## K₃NpO₄(OH)₂ [No. 56]
r²SCAN results
electrons per atom (filled shells, K 3p): 6.0
band centre from the valence band top (filled shells, K 3p): -11.62 eV
electrons per atom (filled shells, Np 6d): 1.8
band centre from the valence band top (filled shells, Np 6d): -3.05 eV
electrons per atom (filled shells, Np 5f): 3.6
band centre from the valence band top (filled shells, Np 5f): -1.75 eV

## CsTl2NbO4 [Pmn21]
r²SCAN+rVV10 results
electrons per atom (filled shells, Cs 5p): 5.9
band centre from the valence band top (filled shells, Cs 5p): -7.92 eV
electrons per atom (filled shells, Tl 6s): 1.7
band centre from the valence band top (filled shells, Tl 6s): -3.82 eV
electrons per atom (filled shells, Tl 6p): 0.7
band centre from the valence band top (filled shells, Tl 6p): -3.17 eV

## NiMo₃S₄ [No. 2]
r²SCAN results
electrons per atom (filled shells, Ni 3d): 8.7
band centre from the Fermi level (filled shells, Ni 3d): -1.95 eV
electrons per atom (filled shells, Mo 4d): 5.2
band centre from the Fermi level (filled shells, Mo 4d): -2.83 eV
electrons per atom (filled shells, S 3p): 4.5
band centre from the Fermi level (filled shells, S 3p): -4.43 eV

## Sr₂ZnSbO₆ [No. 14]
r²SCAN results
electrons per atom (filled shells, Zn 3d): 9.9
band centre from the Fermi level (filled shells, Zn 3d): -4.50 eV
electrons per atom (filled shells, Sb 5s): 0.6
band centre from the Fermi level (filled shells, Sb 5s): -7.71 eV
electrons per atom (filled shells, Sb 5p): 1.0
band centre from the Fermi level (filled shells, Sb 5p): -4.25 eV

## ZnCrP2O7 [P21/c]
r²SCAN+U results
electrons per atom (filled shells, O 2p): 4.9
band centre from the valence band top (filled shells, O 2p): -5.66 eV

## YSc3 [P-6m2]
r²SCAN results
electrons per atom (filled shells, Y 4d): 2.2
band centre from the Fermi level (filled shells, Y 4d): -1.14 eV
electrons per atom (filled shells, Sc 3d): 1.8
band centre from the Fermi level (filled shells, Sc 3d): -0.91 eV

## Ag₄Zn₅Ga [No. 123]
r²SCAN results
electrons per atom (filled shells, Ag 4d): 9.9
band centre from the Fermi level (filled shells, Ag 4d): -5.45 eV
electrons per atom (filled shells, Zn 3d): 10
band centre from the Fermi level (filled shells, Zn 3d): -7.91 eV
electrons per atom (filled shells, Ga 4s): 1.4
band centre from the Fermi level (filled shells, Ga 4s): -6.27 eV

## BaCo6S8 [R-3]
r²SCAN results
electrons per atom (filled shells, Ba 5p): 6.0
band centre from the Fermi level (filled shells, Ba 5p): -12.99 eV
electrons per atom (filled shells, Co 3d): 7.7
band centre from the Fermi level (filled shells, Co 3d): -2.00 eV
electrons per atom (filled shells, S 3p): 4.7
band centre from the Fermi level (filled shells, S 3p): -4.30 eV